Q: What does HSE give for ZnAl4Sb4S (R3m)?
A: The density is 4.155 g/cm³, the mean distance to the nearest neighbour is 2.562 Å, the lattice constant a is 4.298 Å, the lattice constant c is 51.90 Å and the mean distance from the Zn site to its 4 nearest neighbours is 2.593 Å.

Q: What does GGA-PBEsol give for ZrWGe2Si2 (C2/m)?
A: The density is 8.456 g/cm³, the mean distance to the nearest neighbour is 2.687 Å, the lattice constant a is 8.986 Å, the lattice constant b is 3.300 Å, the lattice constant c is 6.789 Å and the β of the conventional cell is 111.6 °.

Task: estimate the r²SCAN result for LuScN2 (C2/m).
Answer: density 8.332 g/cm³, mean distance to the nearest neighbour 2.286 Å, lattice constant a 16.98 Å, lattice constant b 3.270 Å, lattice constant c 5.664 Å and β of the conventional cell 109.5 °

Q: What does GGA-PBEsol give for RbTlGe2Cl6 (R3)?
A: The density is 3.721 g/cm³, the mean distance to the nearest neighbour is 2.590 Å, the lattice constant a is 7.520 Å, the lattice constant c is 17.71 Å and the mean distance from the Ge site to its 6 nearest neighbours is 2.673 Å.

Q: What does r²SCAN give for In3GaAsBi3 (R3m)?
A: The density is 6.751 g/cm³, the mean distance to the nearest neighbour is 2.758 Å, the lattice constant a is 4.593 Å, the lattice constant c is 45.08 Å and the mean distance from the Bi site to its 4 nearest neighbours is 2.847 Å.

Q: What does r²SCAN give for Sc2In2O (R-3m)?
A: The density is 5.944 g/cm³, the mean distance to the nearest neighbour is 2.470 Å, the lattice constant a is 3.289 Å, the lattice constant c is 30.02 Å and the mean distance from the O site to its 6 nearest neighbours is 2.237 Å.

Q: What does r2SCAN+rVV10 give for HfNb2Se5Te (Cm)?
A: The density is 6.852 g/cm³, the mean distance to the nearest neighbour is 2.629 Å, the lattice constant a is 14.23 Å, the lattice constant b is 3.598 Å, the lattice constant c is 8.868 Å and the β of the conventional cell is 108.7 °.

Task: estimate the r²SCAN result for TaMoRuPt (Ama2).
Answer: density 15.25 g/cm³, mean distance to the nearest neighbour 2.547 Å, lattice constant a 5.076 Å, lattice constant b 7.029 Å, lattice constant c 6.993 Å and mean distance from the Ta site to its 14 nearest neighbours 2.898 Å